Computed values

Compound, Case, Theory, Remark, Result
initially clean Rh(100) after adsorption of 0.9 H atoms per nm², "reaction H(g) → H(surface), 1.15 nm² cell", r2SCAN+rVV10, this method missed its lab check; its electronic state is in doubt, mean reaction energy (from zero up to this coverage) -2.98 eV
initially clean Si(100)-p(2×2) with buckled dimers after adsorption of 13.5 F atoms per nm², "reaction HF(g) → F(surface) + 1/2 H2(g), 1.18 nm² cell", r2SCAN+rVV10, "this method missed its lab check on metals; a rebuilt layer, which a real surface needn't reach", mean reaction energy (from zero up to this coverage) -1.74 eV
"initially clean, unterminated 4H-SiC(11-20) after adsorbing 1.9 nm⁻² of Br", "reaction 1/2 Br2(g) → Br(surface), 1.07 nm² cell", r2SCAN+rVV10, this method missed its lab check on metals, mean reaction energy (from zero up to this coverage) -1.95 eV
(2×1)-reconstructed Ge(100) carrying one H on every dimer atom and 3.1 adsorbed HCl/nm², "reaction HCl(g) → HCl(surface, split or whole), 1.28 nm² cell", r2SCAN+rVV10, "this method missed its lab check on metals; a rebuilt layer, which a real surface needn't reach", mean reaction energy (from zero up to this coverage) -0.52 eV; mean reaction energy (from 2.3 per nm² up to this coverage) -0.22 eV